DFT results

Task: estimate the r2SCAN0 result for silver replacing tin in ilmenite-type ZnSnO3 (1 in 8).
Answer: computed energy gap between occupied and unoccupied states 0.000 eV, net μ_spin per cell 1 Bohr magnetons and maximum site-projected spin moment 0.485 Bohr magnetons

Task: estimate the GGA-PBEsol result for tin replacing indium in In2AlBSb4 [Pmm2, no. 25] (1 in 8).
Answer: computed energy gap between occupied and unoccupied states 0.000 eV

Task: estimate the r2SCANh result for gold replacing thallium in Cs2NaTlF6 [Fm-3m, no. 225] (1 in 4).
Answer: computed energy gap between occupied and unoccupied states 2.736 eV, net μ_spin per cell 2 Bohr magnetons and maximum site-projected spin moment 1.120 Bohr magnetons

Task: estimate the vdW-DF3-opt1 result for chalcopyrite CuInS2 [I-42d].
Answer: computed energy gap between occupied and unoccupied states 0.000 eV

Task: estimate the GGA-PBEsol result for zinc replacing gallium (next to 3 As and 1 P) in In5Ga3PAs7 [Pmm2, no. 25] (1 in 6).
Answer: computed energy gap between occupied and unoccupied states 0.000 eV

Task: estimate the GFN1-xTB (tight binding) result for a neutral tin-on-silicon antisite defect (site 2 of 9) in ordered Sn0.0625Ge0.375Si0.5625 [Pm, no. 6] (32-atom cell).
Answer: computed energy gap between occupied and unoccupied states 0.000 eV

Q: What does DD-RSH-CAM give for the neutral germanium vacancy (site 2 of 2) in Ge4HfSnO8 [P2/m, no. 10] (42-atom cell)?
A: The computed energy gap between occupied and unoccupied states is 1.266 eV and the net μ_spin per cell is 2 Bohr magnetons.

Q: What does DD-r2SCANH give for iron replacing zinc in ZnSe (1 in 27)?
A: The computed energy gap between occupied and unoccupied states is 2.770 eV, the net μ_spin per cell is 4 Bohr magnetons and the maximum site-projected spin moment is 3.527 Bohr magnetons.